{"compound": "trigonal AlSiCN", "space_group": "P3m1, no. 156", "method": "DFT (r2SCAN)", "net moment [μB per atom]": 0.00}
{"compound": "hexagonal Ti5Sn3O (titanium tin oxide)", "space_group": "P63/mcm, no. 193", "system": "wavelength: 633, thickness: 10", "method": "PBEsol, for the best-conducting or the mean polarisation", "remark": "above a zero of ε1 at 0.78 eV that is too damped to count", "energy of the lowest plasmon for the best-conducting or the mean polarisation [eV]": 15.46}
{"compound": "tetragonal TmCo2Ge2 (thulium cobalt germanide)", "space_group": "I4/mmm, no. 139", "method": "DFT (PBEsol)", "remark": "4f moments left out", "net moment [μB per atom]": 0.00}
{"compound": "orthorhombic ZrTiC (zirconium titanium carbide)", "space_group": "Imma, no. 74", "system": "(110) slab", "method": "DFT (r2SCAN)", "surface energy [J/m²]": 1.91}
{"compound": "tetragonal MgMnTe2 (magnesium manganese telluride)", "space_group": "P-4m2, no. 115", "system": "gap: HSE06, wavelength: 589, thickness: 200", "method": "r2SCAN with independent particles and HSE06's gap, at long wavelengths", "long-wave refractive index by independent particles": 2.35, "long-wave birefringence by independent particles": 0.026}
{"compound": "Magnéli phase V5O9", "space_group": "P-1", "method": "r2SCANh", "largest atomic moment [μB]": 1.45, "magnetisation [T]": 0.58, "lead of parallel spins over the best other order [meV per magnetic atom]": 3}
{"compound": "tetragonal HgBeSe2 (mercury beryllium selenide)", "space_group": "I-42d, no. 122", "method": "a model fitted to full electron-phonon transport (PBEsol, on bands fitted to HSE06's, with spin-orbit coupling)", "best power factor with holes, as a mean over directions, by a model fitted to full matrix elements [μW/(cm K²)]": 8.0}
{"compound": "K3BiO4", "space_group": "P-1", "method": "AMSET (on r2SCAN's bands)", "mobility of electrons in the photodiode [cm²/(V s)]": 11.9, "mobility of holes in the photodiode [cm²/(V s)]": 0.5}
{"compound": "NiTa8C4S8", "space_group": "R-3m", "method": "DFT (r2SCAN)", "energy of formation [eV per atom]": -1.01}
{"compound": "monoclinic Sc5Se6 (scandium selenide)", "space_group": "C2/m, no. 12", "method": "DFT (r2SCAN)", "energy of formation [eV per atom]": -1.94}
{"compound": "Mg4CdSe5", "space_group": "P3m1", "method": "r2SCAN+rVV10 with the gap of HSE06, with independent particles", "film's extinction coefficient k at 633 nm": 0.00, "film's refractive index n at 633 nm": 2.24}
{"compound": "hexagonal Ti-Al compound Ti3Al", "space_group": "P63/mmc, no. 194", "method": "DFT (PBEsol)", "phonon-limited resistivity at 300 K along the best direction [μΩ cm]": 29.59, "ratio of the highest to the lowest resistivity by direction": 3.06, "phonon-limited resistivity at 77 K by Ziman's formula [μΩ cm]": 6.02, "rise of the phonon-limited resistivity with temperature at 300 K [% per K]": 0.383, "Drude lifetime of the electrons at 300 K [fs]": 20.9, "plasma energy in PBEsol [eV]": 2.09}
{"compound": "YHf2N3", "space_group": "P-3m1", "method": "linear response in r2SCAN", "electron-phonon coupling λ": 0.59}
{"compound": "orthorhombic Pu-Ir-Zn compound Pu2Ir2Zn", "space_group": "Immm, no. 71", "method": "DFT (r2SCAN)", "volume [Å³ per atom]": 20.1}
{"compound": "orthorhombic AuSbS", "space_group": "Pnma, no. 62", "method": "r2SCAN+rVV10", "energy of formation [eV per atom]": 0.05}
{"compound": "Li7TaO6", "space_group": "R3", "method": "Boltzmann equation in r2SCAN", "share of the lattice thermal conductivity that is tunnelling between modes at 300 K by the Boltzmann equation in r2SCAN [%]": 19.45, "ratio of the lattice thermal conductivity in r2SCAN at 300 K in the best direction to that in the worst": 1.38, "lattice thermal conductivity in r2SCAN at 300 K in the worst direction [W/(m K)]": 3.36, "mean width of the phonons, as a share of their frequency, in r2SCAN at 300 K [%]": 4.4, "mean lattice thermal conductivity at 300 K by the Boltzmann equation in r2SCAN [W/(m K)]": 3.79}